elementary step CH₃CH₂OH* + F* → CH₃CH₂O* + HF* on Ru(0001) / r2SCAN+rVV10//rev-vdW-DF2 (remark: not checked against measurements) / reaction energy (each species adsorbed separately): 0.11 eV
second transition state in the aqueous cleavage of the Si-O bond of SiH2(OH)-OSiH3 (a cluster model of hydrogen silsesquioxane) by water, 3 further explicit waters, in pure water, associative path; at this point: Si-O breaks and H transfer / B3LYP-D4/C-PCM / Si-O distance (bond to the leaving group): 1.907 Å / magnitude of the imaginary frequency: 565 cm-1
NiAl (space group Pm-3m), Mn migration by the vacancy mechanism, on Al's site, paired with a vacancy of Al / optB86b-vdW on r2SCAN geometries (remark: not checked against measurements) / solute-vacancy binding energy (positive if they attract): -0.01 eV
gas-phase electron-impact dissociative ionization HfH + e⁻ → Hf⁺ + H + 2e⁻ / CCSD(T)//ωB97X-D3(BJ) (remark: not checked against measurements; includes a large, rough spin-orbit shift; an atom's spin-orbit lowering may be too small) / thermochemical threshold energy at 0 K: 9.23 eV
reaction BCl₂(NSi₂H₆)(g) + e⁻ → BCl₂⁻(g) + NSi₂H₆(g) / r2SCAN-D4//ωB97X-D3(BJ) (remark: not checked against measurements) / thermochemical threshold energy at 0 K: 4.32 eV
unsupported w-AlN(0001) film (P6_3mc, 7 cation layers), pristine surface / PBEsol on r2SCAN+rVV10 geometries (remark: not checked against measurements; unsure, as the film's gap is nearly or fully closed in r2SCAN+rVV10; includes the effect of the field from its faces' net charge; it may have no barrier to the lower form; only metastable) / excess energy per surface area (mean of both faces, relative to the crystal): 3.658 J/m² / energy relative to the bulk wurtzite (P63mc) phase: 543.5 meV per cation
amorphous SiO₂ surface with an OH density of 4.1 nm⁻², bis(ethylcyclopentadienyl)ruthenium adsorbed on a full inhibitor layer of trimethoxy(propyl)silane (bound by Si(nPr)(OMe)3 + H* → SiC5H13O2* + CH4O; 2.8 per nm²), surface cell area 1.45 nm² / transition-state theory on optB88-vdW//r2SCAN+rVV10 (remark: not checked against measurements; one patch of a glass that a learned potential made; the slab has a lower form; with estimated vibrations) / Arrhenius activation energy of molecular desorption (250 °C): 0.74 eV / log10 of the rate constant of molecular desorption in s⁻¹ (150 °C): 9.4 / log10 of the rate constant of molecular desorption in s⁻¹ (250 °C): 11.1 / log10 of the rate constant of molecular desorption in s⁻¹ (350 °C): 12.2
amorphous In-Ga-Zn-O (In:Ga:Zn = 1:1:2), O atom (bonded to 1 In, 1 Ga and 2 Zn; to 1 In, 1 Ga and 1 Zn without the defect; 3.47 Å from the defect) at an O vacancy holding two H (charge +2; as one H on metal and a hydroxyl; the missing O was bonded to 2 In and 2 Zn; nearest metals In at 2.0 Å, Zn at 2.5 Å, In at 2.8 Å, Zn at 3.1 Å and Zn at 3.5 Å) / r2SCAN meta-GGA (remark: not checked against measurements; a learned potential made the glass; without the cell's charged background, about 0.2 eV higher per unit of positive charge; with the core hole its sign may differ) / initial-state O 1s binding-energy shift (relative to its element's mean in the defect-free film): 0.02 eV / initial-state O 1s binding-energy shift (relative to the same atom without the defect): 0.32 eV
ordered Hf₀.₅Zr₀.₅O₂ (space group Pc), Si_Hf-v_Zr pair, polar orthorhombic phase, Hf and Zr in alternate (001) planes, charge -4, C1 symmetry, local vibrational mode: the 3rd highest of 4, mostly of atoms other than the defect's Si / HSE06 at r2SCAN's lattice (remark: its lab check passed, but had no case like this) / harmonic wavenumber: 841 cm-1
elementary step CHCCHO* + O* → CHCCO* + OH* on Cu(111) / RPBE//rev-vdW-DF2 (remark: not checked against measurements) / reaction energy (each species adsorbed separately): -0.34 eV
InGaZnO₄ (amorphous), O atom (neighbours Ga at 1.82 Å (which has 4 O), Ga at 1.84 Å (4 O), Zn at 2.05 Å (6 O); 2.88 Å from the defect) at an O vacancy (charge 0; the missing O was bonded to 2 Ga and 1 Zn; nearest metals Ga at 1.1 Å, Zn at 2.1 Å, Ga at 2.8 Å, Ga at 3.0 Å and Ga at 3.2 Å), broadening = 1 eV, energy calibrated to expt. ZnO peak / LAK with a full core hole on r2SCAN geometries (remark: such values missed their lab check; a learned potential made the glass) / onset of the O K-edge absorption (where the cross-section reaches 0.25 Mb): 532.20 eV / centroid of the O K-edge absorption (over 528 to 548 eV): 538.67 eV / peak energy of the O K-edge absorption (1st of 4 peaks): 533.7 eV / peak energy of the O K-edge absorption (2nd of 4 peaks): 535.7 eV / peak energy of the O K-edge absorption (3rd of 4 peaks): 537.1 eV / peak energy of the O K-edge absorption (4th of 4 peaks): 540.5 eV
free-standing HfO₂ slab (parent phase: monoclinic P21/c, orientation: (100), cation layers: 6), surface substitution 3 O → 2 N, coverage 1 per 27 Å² on each side / one-shot HSE06 on r2SCAN+rVV10 orbitals and geometries (remark: not checked against measurements; the k-mesh can miss a band edge) / electron affinity (from the bulk band edge, face with the higher vacuum level): 1.06 eV / electron affinity (from the bulk band edge, face with the lower vacuum level): 0.95 eV